NaCl-type barium monosulfide by PBE => formation enthalpy -2.2 eV atom⁻¹ [experiment: formation enthalpy -460.2 kJ/mol (298.15 K)]
BaSrTi2O6 [P4mm], N substituting for O (site 4 of 4), 16.7% N by LDA (VWN) => total spin magnetic moment of the cell 1 Bohr magnetons, maximum local spin moment 0.506 Bohr magnetons
HfSnS4 [P2/m], La substituting for Hf, under +1.5% of biaxial strain in the (100) plane ({0001} on the underlying hexagonal axes), 1 in 4 by PBE+D3(BJ) => energy of substitution 0.8 eV
(11-20)-oriented hexagonal tungsten mononitride surface [#187], 5.7 Å film by r2SCAN => surface energy γ 1.8 J/m2
scandium gallium aluminum phosphide ScGaAl2P4 [#123], (110) surface plane, 10.3 Å film by r2SCAN => surface energy γ 0.6 J/m2
(11-20)-oriented Cd2AsBr surface [#156], 6.7 Å film by PBE => average nearest-neighbour interatomic distance 2.628 Å, height difference between the highest and lowest nuclei in the film 5.139 Å, separation of the closest pair of atoms 2.547 Å
titanium molybdenum telluride TiMoTe4 [#187], neutral Te(Mo), 24-atom cell by PBE => DOS within ~0.4 eV of E_F 0.638 states/eV per atom
TaWMo [Fmm2], (100) surface, 7.9 Å film by PBEsol => computed band-gap energy 0.0 eV